Task: estimate the r2SCAN+rVV10 result for C12H11ClO4S in P-1.
Answer: E(VB) − E(VB−1) 0.19 eV